DFT results

Q: What does HSE06 give for C on O's site next to Si on Hf's site in monoclinic HfO2 (P21/c) (charge +3, spin 1/2, on the O site with 3 Hf at a mean 2.08 Å, about C1 symmetry, nucleus: Hf with 7 O at 2.02 to 2.32 Å, 3.35 Å from the atom with the most spin) (remark: the isotropic part lacks core polarization)?
A: The hafnium-177 hyperfine interaction tensor eigenvalue closest to zero is 9.12 MHz, the intermediate-magnitude principal value of the ¹⁷⁷Hf hyperfine tensor is 9.27 MHz and the ¹⁷⁷Hf HFC principal value A_ii (greatest in magnitude) is 11.7 MHz.